{"compound": "gas-phase abstraction Cu(P(CH3)3)(acac) + CH3 → Cu(CH3C(O)CHC(CH2)O)(P(CH3)3) + CH4", "system": "acac: acetylacetonate", "method": "ωB97X-D3(BJ)", "charge on Cu in the first product from Hirshfeld population analysis [e]": 0.28, "C-H bond length in the second product (bond formed by the reaction) [Å]": 1.10, "BO_Mayer(C–H) of the new bond in product 2": 1.00, "Hirshfeld (stockholder) charge on the second product's C atom [e]": -0.17}